Within DFT (PBEsol), tin replacing copper (SnCu) in anti-ReO3 Cu₃N (1 of 24 replaced) (remark: doubtful) is found to have a substitution energy of 0.50 eV. Indium replacing palladium (InPd) in Al₅Pd in I4/mcm (1 of 8 replaced) was studied in hybrid DFT (HSE06) (remark: doubtful), where its substitution energy equals 4.17 eV.